Calculated properties

Task: estimate the HSE06 result for the (O_N–O_N) defect complex in h-boron nitride (space group P6₃/mmc, no. 194) (at the measured lattice, charge -1, spin 1/2, about C1 symmetry, nucleus: B with 2 N at 1.45 to 1.48 Å and 1 B at 1.63 Å, 1.63 Å from the atom with the most spin) (remark: in a test radical the isotropic part was over 25% off the all-electron value).
Answer: boron-11 hyperfine tensor eigenvalue closest to zero -6.38 MHz, principal ¹¹B hyperfine coupling constant with the second-largest absolute value -9.39 MHz, ¹¹B principal hyperfine component Azz (largest in magnitude) 42.7 MHz and part of the ¹¹B hyperfine constant a_iso due to core-electron spin polarization -19.3 MHz